Computed values

amorphous In-Ga-Zn oxide (In:Ga:Zn = 3:1:2), O atom (bonded to 1 Ga and 3 Zn; 3.06 Å from the defect) at an O vacancy holding two H (charge 0; as two H on metals; the missing O was bonded to 2 In, 1 Ga and 1 Zn; nearest metals In at 2.0 Å, In at 2.2 Å, Ga at 2.3 Å, Zn at 2.8 Å and Ga at 3.3 Å)
functional: r²SCAN
remark: not checked against measurements; a learned potential made the glass; includes a lasting rearrangement of the glass; with the core hole its sign may differ
O 1s binding energy shift in the initial-state approximation, relative to the O mean in the pristine film: 0.21 eV
initial-state oxygen 1s core-electron binding energy minus that of the same atom without the defect: 0.34 eV

amorphous oxide of In and Zn in the atomic ratio 1:2, O atom (bonded to 1 In and 3 Zn; 2.44 Å from the defect) at interstitial H (charge +1; as a hydroxyl; nearest metals Zn at 2.3 Å, Zn at 2.5 Å, Zn at 2.5 Å, In at 2.6 Å and Zn at 2.7 Å)
functional: r²SCAN
remark: not checked against measurements; a learned potential made the glass; without the cell's charged background, about 0.2 eV higher per unit of positive charge; with the core hole its sign may differ
O 1s binding energy shift in the initial-state approximation, relative to the O mean in the pristine film: -0.28 eV
initial-state oxygen 1s core-electron binding energy minus that of the same atom without the defect: -0.21 eV

am-Ga2O3, O atom (bonded to 3 Ga; 2.69 Å from the defect) at an O vacancy holding one H (charge +1; as H on metal; the missing O was bonded to 3 Ga; nearest metals Ga at 1.7 Å, Ga at 1.9 Å, Ga at 2.3 Å, Ga at 3.0 Å and Ga at 3.7 Å)
functional: r²SCAN
remark: not checked against measurements; a learned potential made the glass; without the cell's charged background, about 0.2 eV higher per unit of positive charge; with the core hole its sign may differ
O 1s binding energy shift in the initial-state approximation, relative to the O mean in the pristine film: 0.60 eV
initial-state oxygen 1s core-electron binding energy minus that of the same atom without the defect: 0.21 eV

amorphous oxide of In and Zn in the atomic ratio 2:1, O atom (bonded to 2 In and 2 Zn; 3.75 Å from the defect) at interstitial H (charge -1; as a hydroxyl; nearest metals Zn at 2.2 Å, In at 2.3 Å, In at 2.4 Å, In at 2.6 Å and Zn at 2.7 Å)
functional: r²SCAN
remark: not checked against measurements; a learned potential made the glass; it may ionize in a larger cell; metals trap two of the electrons, and in HSE06 such forms are almost never as stable as charge +1; includes a lasting rearrangement of the glass; without the cell's charged background, about 0.2 eV higher per unit of positive charge; with the core hole its sign may differ
O 1s binding energy shift in the initial-state approximation, relative to the O mean in the pristine film: -0.14 eV
initial-state oxygen 1s core-electron binding energy minus that of the same atom without the defect: 0.09 eV

amorphous oxide of In and Ga in the atomic ratio 2:1, O atom (bonded to 2 In and 1 Ga; 3.14 Å from the defect) at an O vacancy (charge +2; the missing O was bonded to 3 In; nearest metals In at 2.2 Å, In at 2.3 Å, In at 2.5 Å, In at 3.4 Å and In at 3.4 Å)
functional: r²SCAN
remark: not checked against measurements; a learned potential made the glass; without the cell's charged background, about 0.2 eV higher per unit of positive charge; with the core hole its sign may differ
O 1s binding energy shift in the initial-state approximation, relative to the O mean in the pristine film: -0.17 eV
initial-state oxygen 1s core-electron binding energy minus that of the same atom without the defect: 0.54 eV

am-In2O3, O atom (bonded to 4 In; 3.62 Å from the defect) at interstitial H (charge -1; as a hydroxyl; nearest metals In at 2.5 Å, In at 2.7 Å, In at 2.8 Å, In at 2.9 Å and In at 2.9 Å)
functional: r²SCAN
remark: not checked against measurements; a learned potential made the glass; it may ionize in a larger cell; metals trap two of the electrons, and in HSE06 such forms are almost never as stable as charge +1; includes a lasting rearrangement of the glass; without the cell's charged background, about 0.2 eV higher per unit of positive charge; with the core hole its sign may differ
O 1s binding energy shift in the initial-state approximation, relative to the O mean in the pristine film: 0.19 eV
initial-state oxygen 1s core-electron binding energy minus that of the same atom without the defect: -0.24 eV

amorphous oxide of In and Ga in the atomic ratio 1:2, O atom (bonded to 1 In and 2 Ga; 2.92 Å from the defect) at an O vacancy (charge 0; the missing O was bonded to 1 In and 2 Ga; nearest metals Ga at 1.6 Å, In at 1.7 Å, Ga at 1.9 Å, Ga at 3.0 Å and Ga at 3.4 Å)
functional: r²SCAN
remark: not checked against measurements; a learned potential made the glass; with the core hole its sign may differ
O 1s binding energy shift in the initial-state approximation, relative to the O mean in the pristine film: -0.14 eV
initial-state oxygen 1s core-electron binding energy minus that of the same atom without the defect: -0.09 eV

amorphous Ga-Zn oxide (Ga:Zn = 1:5), O atom (of a hydroxyl; neighbours Zn at 2.03 Å (which has 4 O), Zn at 2.07 Å (5 O), Zn at 2.24 Å (4 O); H at 0.993 Å; 0.99 Å from the defect) at interstitial H (charge -1; as a hydroxyl; nearest metals Zn at 2.2 Å, Zn at 2.3 Å, Zn at 2.3 Å, Zn at 2.4 Å and Zn at 2.5 Å)
functional: r²SCAN
remark: not checked against measurements; a learned potential made the glass; it may ionize in a larger cell; metals trap two of the electrons, and in HSE06 such forms are almost never as stable as charge +1; without the cell's charged background, about 0.2 eV higher per unit of positive charge; with the core hole its sign may differ
O 1s binding energy shift in the initial-state approximation, relative to the O mean in the pristine film: 0.58 eV
initial-state oxygen 1s core-electron binding energy minus that of the same atom without the defect: 0.71 eV

amorphous oxide of Ga and Zn in the atomic ratio 5:1, O atom (bonded to 3 Ga; 3.62 Å from the defect) at interstitial H (charge +1; as a hydroxyl; nearest metals Ga at 2.4 Å, Zn at 2.6 Å, Ga at 2.6 Å, Zn at 3.1 Å and Ga at 3.1 Å)
functional: r²SCAN
remark: not checked against measurements; a learned potential made the glass; includes a lasting rearrangement of the glass; without the cell's charged background, about 0.2 eV higher per unit of positive charge; with the core hole its sign may differ
O 1s binding energy shift in the initial-state approximation, relative to the O mean in the pristine film: 0.80 eV
initial-state oxygen 1s core-electron binding energy minus that of the same atom without the defect: -0.15 eV

amorphous oxide of Ga and Zn in the atomic ratio 1:2, O atom (bonded to 1 Ga and 2 Zn; to 2 Ga and 1 Zn without the defect; 3.77 Å from the defect) at interstitial H (charge -1; as a hydroxyl; nearest metals Zn at 2.2 Å, Zn at 2.4 Å, Zn at 2.5 Å, Zn at 2.6 Å and Zn at 2.7 Å)
functional: r²SCAN
remark: not checked against measurements; a learned potential made the glass; metals trap two of the electrons, and in HSE06 such forms are almost never as stable as charge +1; includes a lasting rearrangement of the glass; without the cell's charged background, about 0.2 eV higher per unit of positive charge; with the core hole its sign may differ
O 1s binding energy shift in the initial-state approximation, relative to the O mean in the pristine film: -0.95 eV
initial-state oxygen 1s core-electron binding energy minus that of the same atom without the defect: -1.20 eV

amorphous oxide of In and Zn in the atomic ratio 1:1, O atom (bonded to 4 Zn; 2.75 Å from the defect) at an O vacancy (charge 0; the missing O was bonded to 1 In and 2 Zn; nearest metals Zn at 1.7 Å, In at 1.8 Å, Zn at 2.3 Å, Zn at 3.4 Å and Zn at 3.5 Å)
functional: r²SCAN
remark: not checked against measurements; a learned potential made the glass; the structure isn't a minimum in HSE06; with the core hole its sign may differ
O 1s binding energy shift in the initial-state approximation, relative to the O mean in the pristine film: 0.11 eV
initial-state oxygen 1s core-electron binding energy minus that of the same atom without the defect: 0.12 eV

amorphous Ga-Zn oxide (Ga:Zn = 2:1), O atom (bonded to 2 Ga and 1 Zn; 3.26 Å from the defect) at interstitial H (charge -1; as H on metal; nearest metals Ga at 1.7 Å, Ga at 1.8 Å, Zn at 2.7 Å, Zn at 3.0 Å and Ga at 3.1 Å)
functional: r²SCAN
remark: not checked against measurements; a learned potential made the glass; usually not the lowest form at this charge; without the cell's charged background, about 0.2 eV higher per unit of positive charge; with the core hole its sign may differ
O 1s binding energy shift in the initial-state approximation, relative to the O mean in the pristine film: 0.10 eV
initial-state oxygen 1s core-electron binding energy minus that of the same atom without the defect: -0.41 eV

amorphous In-Ga-Zn oxide (In:Ga:Zn = 10:1:1), O atom (bonded to 4 In; 3.36 Å from the defect) at an O vacancy (charge +2; the missing O was bonded to 3 In and 1 Ga; nearest metals Ga at 2.0 Å, In at 2.3 Å, In at 2.4 Å, In at 2.9 Å and In at 3.5 Å)
functional: r²SCAN
remark: not checked against measurements; a learned potential made the glass; includes a lasting rearrangement of the glass; without the cell's charged background, about 0.2 eV higher per unit of positive charge; with the core hole its sign may differ
O 1s binding energy shift in the initial-state approximation, relative to the O mean in the pristine film: 0.06 eV
initial-state oxygen 1s core-electron binding energy minus that of the same atom without the defect: -0.26 eV

a-InGaZnO (In:Ga:Zn = 2:1:2), O atom (bonded to 2 In and 1 Zn; 3.51 Å from the defect) at interstitial H (charge +1; as a hydroxyl; nearest metals Zn at 2.5 Å, Ga at 2.5 Å, Zn at 2.5 Å, In at 2.7 Å and In at 2.7 Å)
functional: r²SCAN
remark: not checked against measurements; a learned potential made the glass; includes a lasting rearrangement of the glass; without the cell's charged background, about 0.2 eV higher per unit of positive charge; with the core hole its sign may differ
O 1s binding energy shift in the initial-state approximation, relative to the O mean in the pristine film: 0.07 eV
initial-state oxygen 1s core-electron binding energy minus that of the same atom without the defect: -0.21 eV

a-InGaZnO (In:Ga:Zn = 1:4:1), O atom (bonded to 3 Ga; 3.34 Å from the defect) at an O vacancy holding one H (charge +1; as H on metal; the missing O was bonded to 1 In, 1 Ga and 1 Zn; nearest metals Ga at 1.9 Å, In at 2.2 Å, Zn at 2.2 Å, Ga at 3.4 Å and Ga at 3.6 Å)
functional: r²SCAN
remark: not checked against measurements; a learned potential made the glass; without the cell's charged background, about 0.2 eV higher per unit of positive charge; with the core hole its sign may differ
O 1s binding energy shift in the initial-state approximation, relative to the O mean in the pristine film: -0.28 eV
initial-state oxygen 1s core-electron binding energy minus that of the same atom without the defect: 0.02 eV

amorphous oxide of In and Zn in the atomic ratio 5:1, O atom (bonded to 3 In and 1 Zn; 2.63 Å from the defect) at interstitial H (charge +1; as a hydroxyl; nearest metals Zn at 2.3 Å, In at 2.4 Å, In at 2.4 Å, In at 2.6 Å and In at 3.7 Å)
functional: r²SCAN
remark: not checked against measurements; a learned potential made the glass; without the cell's charged background, about 0.2 eV higher per unit of positive charge; with the core hole its sign may differ
O 1s binding energy shift in the initial-state approximation, relative to the O mean in the pristine film: 0.64 eV
initial-state oxygen 1s core-electron binding energy minus that of the same atom without the defect: 0.04 eV

a-InGaZnO (In:Ga:Zn = 4:1:1), O atom (bonded to 1 In, 1 Ga and 2 Zn; 3.20 Å from the defect) at an O vacancy holding one H (charge -1; as H on metal; the missing O was bonded to 2 In, 1 Ga and 1 Zn; nearest metals Zn at 2.0 Å, In at 2.2 Å, In at 2.3 Å, Ga at 2.5 Å and Ga at 3.3 Å)
functional: r²SCAN
remark: not checked against measurements; a learned potential made the glass; it may ionize in a larger cell; metals trap two of the electrons, and in HSE06 such forms are almost never as stable as charge +1; without the cell's charged background, about 0.2 eV higher per unit of positive charge; with the core hole its sign may differ
O 1s binding energy shift in the initial-state approximation, relative to the O mean in the pristine film: -0.02 eV
initial-state oxygen 1s core-electron binding energy minus that of the same atom without the defect: -0.15 eV

a-InGaZnO (In:Ga:Zn = 5:1:3), O atom (bonded to 2 In and 1 Zn; 1.72 Å from the defect) at interstitial H (charge +1; as a hydroxyl; nearest metals Zn at 2.3 Å, Zn at 2.4 Å, Zn at 2.6 Å, In at 2.8 Å and Zn at 3.0 Å)
functional: r²SCAN
remark: not checked against measurements; a learned potential made the glass; without the cell's charged background, about 0.2 eV higher per unit of positive charge; with the core hole its sign may differ
O 1s binding energy shift in the initial-state approximation, relative to the O mean in the pristine film: 0.09 eV
initial-state oxygen 1s core-electron binding energy minus that of the same atom without the defect: 0.38 eV

a-InGaZnO (In:Ga:Zn = 2:1:1), O atom (bonded to 2 In and 2 Zn; 3.19 Å from the defect) at interstitial H (charge +1; as a hydroxyl; nearest metals Zn at 2.5 Å, In at 2.5 Å, Ga at 2.7 Å, In at 2.7 Å and In at 2.9 Å)
functional: r²SCAN
remark: not checked against measurements; a learned potential made the glass; includes a lasting rearrangement of the glass; without the cell's charged background, about 0.2 eV higher per unit of positive charge; with the core hole its sign may differ
O 1s binding energy shift in the initial-state approximation, relative to the O mean in the pristine film: -0.34 eV
initial-state oxygen 1s core-electron binding energy minus that of the same atom without the defect: 0.12 eV

amorphous In-Ga oxide (In:Ga = 1:5), O atom (bonded to 1 In and 2 Ga; 2.43 Å from the defect) at interstitial H (charge -1; as a hydroxyl; nearest metals Ga at 2.3 Å, Ga at 2.5 Å, Ga at 2.6 Å, Ga at 2.7 Å and Ga at 2.9 Å)
functional: r²SCAN
remark: not checked against measurements; a learned potential made the glass; metals trap two of the electrons, and in HSE06 such forms are almost never as stable as charge +1; includes a lasting rearrangement of the glass; without the cell's charged background, about 0.2 eV higher per unit of positive charge; with the core hole its sign may differ
O 1s binding energy shift in the initial-state approximation, relative to the O mean in the pristine film: -0.54 eV
initial-state oxygen 1s core-electron binding energy minus that of the same atom without the defect: -0.15 eV

amorphous oxide of Ga and Zn in the atomic ratio 1:1, O atom (bonded to 1 Ga and 2 Zn; 3.05 Å from the defect) at interstitial H (charge -1; as a hydroxyl; nearest metals Zn at 2.4 Å, Zn at 2.5 Å, Ga at 2.6 Å, Zn at 2.7 Å and Ga at 2.9 Å)
functional: r²SCAN
remark: not checked against measurements; a learned potential made the glass; metals trap two of the electrons; without the cell's charged background, about 0.2 eV higher per unit of positive charge; with the core hole its sign may differ
O 1s binding energy shift in the initial-state approximation, relative to the O mean in the pristine film: -0.19 eV
initial-state oxygen 1s core-electron binding energy minus that of the same atom without the defect: 0.10 eV

non-crystalline InGaZnO4 formed by cooling at 3 kelvin per picosecond, O atom (bonded to 2 In, 1 Ga and 1 Zn; 2.74 Å from the defect) at an O vacancy (charge +2; the missing O was bonded to 1 In and 1 Ga; nearest metals In at 2.3 Å, Zn at 2.9 Å, Ga at 3.1 Å, In at 3.2 Å and In at 3.3 Å)
functional: r²SCAN
remark: not checked against measurements; a learned potential made the glass; includes a lasting rearrangement of the glass; without the cell's charged background, about 0.2 eV higher per unit of positive charge; with the core hole its sign may differ
O 1s binding energy shift in the initial-state approximation, relative to the O mean in the pristine film: 0.80 eV
initial-state oxygen 1s core-electron binding energy minus that of the same atom without the defect: 0.60 eV

a-InGaZnO (In:Ga:Zn = 5:1:6), O atom (bonded to 2 In and 2 Zn; 3.24 Å from the defect) at interstitial H (charge -1; as H on metal; nearest metals Zn at 1.6 Å, In at 2.0 Å, Zn at 2.4 Å, Zn at 2.6 Å and Zn at 3.2 Å)
functional: r²SCAN
remark: not checked against measurements; a learned potential made the glass; usually not the lowest form at this charge; includes a lasting rearrangement of the glass; without the cell's charged background, about 0.2 eV higher per unit of positive charge; with the core hole its sign may differ
O 1s binding energy shift in the initial-state approximation, relative to the O mean in the pristine film: 0.27 eV
initial-state oxygen 1s core-electron binding energy minus that of the same atom without the defect: 0.11 eV

amorphous oxide of In and Zn in the atomic ratio 1:3, O atom (bonded to 1 In and 3 Zn; 3.99 Å from the defect) at an O vacancy with one H 3.4 Å away (charge -1; as H on metal; the missing O was bonded to 3 In and 1 Zn; the metals nearest to the vacant site are In at 1.7 Å, Zn at 2.0 Å, Zn at 2.2 Å, Zn at 2.7 Å and Zn at 3.0 Å)
functional: r²SCAN
remark: not checked against measurements; a learned potential made the glass; it may ionize in a larger cell; metals trap two of the electrons, and in HSE06 such forms are almost never as stable as charge +1; without the cell's charged background, about 0.2 eV higher per unit of positive charge; with the core hole its sign may differ
O 1s binding energy shift in the initial-state approximation, relative to the O mean in the pristine film: 0.50 eV
initial-state oxygen 1s core-electron binding energy minus that of the same atom without the defect: 0.03 eV

a-InGaZnO (In:Ga:Zn = 3:2:1), O atom (bonded to 2 In and 2 Ga; 3.45 Å from the defect) at interstitial H (charge +1; as a hydroxyl; nearest metals In at 2.6 Å, In at 2.6 Å, Ga at 2.6 Å, Ga at 2.7 Å and In at 3.0 Å)
functional: r²SCAN
remark: not checked against measurements; a learned potential made the glass; without the cell's charged background, about 0.2 eV higher per unit of positive charge; with the core hole its sign may differ
O 1s binding energy shift in the initial-state approximation, relative to the O mean in the pristine film: 0.11 eV
initial-state oxygen 1s core-electron binding energy minus that of the same atom without the defect: 0.29 eV

a-InGaZnO (In:Ga:Zn = 3:1:1), O atom (bonded to 2 In and 1 Ga; 3.88 Å from the defect) at interstitial H (charge -1; as a hydroxyl; nearest metals In at 2.6 Å, Zn at 2.8 Å, In at 2.8 Å, In at 2.9 Å and In at 3.0 Å)
functional: r²SCAN
remark: not checked against measurements; a learned potential made the glass; it may ionize in a larger cell; metals trap two of the electrons, and in HSE06 such forms are almost never as stable as charge +1; includes a lasting rearrangement of the glass; without the cell's charged background, about 0.2 eV higher per unit of positive charge; with the core hole its sign may differ
O 1s binding energy shift in the initial-state approximation, relative to the O mean in the pristine film: -0.36 eV
initial-state oxygen 1s core-electron binding energy minus that of the same atom without the defect: -0.08 eV

a-InGaZnO (In:Ga:Zn = 1:2:1), O atom (bonded to 1 In and 2 Ga; 2.70 Å from the defect) at an O vacancy holding two H (charge +2; as one H on metal and a hydroxyl; the missing O was bonded to 2 Ga and 1 Zn; nearest metals Ga at 1.6 Å, Zn at 2.7 Å, Ga at 2.8 Å, Ga at 2.8 Å and Ga at 3.1 Å)
functional: r²SCAN
remark: not checked against measurements; a learned potential made the glass; without the cell's charged background, about 0.2 eV higher per unit of positive charge; with the core hole its sign may differ
O 1s binding energy shift in the initial-state approximation, relative to the O mean in the pristine film: 0.43 eV
initial-state oxygen 1s core-electron binding energy minus that of the same atom without the defect: 0.44 eV

a-InGaZnO (In:Ga:Zn = 2:3:1), O atom (bonded to 1 In and 2 Ga; 2.78 Å from the defect) at an O vacancy holding one H (charge -1; as H on metal; the missing O was bonded to 1 In, 2 Ga and 1 Zn; nearest metals In at 1.6 Å, Ga at 2.0 Å, Ga at 2.1 Å, Zn at 2.7 Å and Ga at 3.5 Å)
functional: r²SCAN
remark: not checked against measurements; a learned potential made the glass; it may ionize in a larger cell; metals trap two of the electrons, and in HSE06 such forms are almost never as stable as charge +1; without the cell's charged background, about 0.2 eV higher per unit of positive charge; with the core hole its sign may differ
O 1s binding energy shift in the initial-state approximation, relative to the O mean in the pristine film: -0.39 eV
initial-state oxygen 1s core-electron binding energy minus that of the same atom without the defect: 0.15 eV

a-InGaZnO (In:Ga:Zn = 1:3:6), O atom (bonded to 2 Ga and 1 Zn; 3.79 Å from the defect) at interstitial H (charge -1; as H on metal; nearest metals Zn at 1.7 Å, Ga at 1.9 Å, Zn at 2.1 Å, Ga at 2.4 Å and Zn at 2.9 Å)
functional: r²SCAN
remark: not checked against measurements; a learned potential made the glass; usually not the lowest form at this charge; without the cell's charged background, about 0.2 eV higher per unit of positive charge; with the core hole its sign may differ
O 1s binding energy shift in the initial-state approximation, relative to the O mean in the pristine film: 0.10 eV
initial-state oxygen 1s core-electron binding energy minus that of the same atom without the defect: -0.21 eV

amorphous In-Ga-Zn oxide (In:Ga:Zn = 1:1:2), O atom (bonded to 2 In and 2 Zn; 2.83 Å from the defect) at an O vacancy holding one H (charge -1; as H on metal; the missing O was bonded to 1 Ga and 2 Zn; nearest metals Zn at 1.6 Å, Ga at 1.7 Å, Zn at 2.1 Å, Zn at 3.2 Å and Ga at 3.3 Å)
functional: r²SCAN
remark: not checked against measurements; a learned potential made the glass; it may ionize in a larger cell; metals trap two of the electrons, and in HSE06 such forms are almost never as stable as charge +1; without the cell's charged background, about 0.2 eV higher per unit of positive charge; with the core hole its sign may differ
O 1s binding energy shift in the initial-state approximation, relative to the O mean in the pristine film: -0.23 eV
initial-state oxygen 1s core-electron binding energy minus that of the same atom without the defect: -0.07 eV

amorphous In-Ga-Zn oxide (In:Ga:Zn = 2:1:3), O atom (bonded to 1 In and 2 Ga; 3.38 Å from the defect) at an O vacancy holding one H (charge +1; as H on metal; the missing O was bonded to 3 In and 1 Zn; nearest metals In at 2.0 Å, In at 2.1 Å, Zn at 2.5 Å, In at 2.6 Å and Zn at 3.2 Å)
functional: r²SCAN
remark: not checked against measurements; a learned potential made the glass; without the cell's charged background, about 0.2 eV higher per unit of positive charge; with the core hole its sign may differ
O 1s binding energy shift in the initial-state approximation, relative to the O mean in the pristine film: 0.31 eV
initial-state oxygen 1s core-electron binding energy minus that of the same atom without the defect: 0.21 eV

amorphous In-Ga oxide (In:Ga = 3:1), O atom (bonded to 1 In and 2 Ga; 1.92 Å from the defect) at interstitial H (charge +1; as a hydroxyl; nearest metals Ga at 2.2 Å, In at 2.6 Å, In at 2.6 Å, In at 2.7 Å and In at 2.7 Å)
functional: r²SCAN
remark: not checked against measurements; a learned potential made the glass; without the cell's charged background, about 0.2 eV higher per unit of positive charge; with the core hole its sign may differ
O 1s binding energy shift in the initial-state approximation, relative to the O mean in the pristine film: 0.11 eV
initial-state oxygen 1s core-electron binding energy minus that of the same atom without the defect: 0.26 eV